At the r²SCAN-D4//ωB97X-D3(BJ) level, the gas-phase dissociative ionization e⁻ + BMe(OEt) → B(OEt) + CH3⁺ + 2 e⁻ (remark: not checked against measurements) shows a thermochemical threshold energy at 0 K of 12.70 eV.
According to HSE06, a-In-Zn-O with an In:Zn atomic ratio of 1:1 (remark: a learned potential made the glass) has a share of the lowest empty state on In of 31 %, a share of the lowest empty state on Zn of 20 % and a share of the lowest empty state on O of 49 %.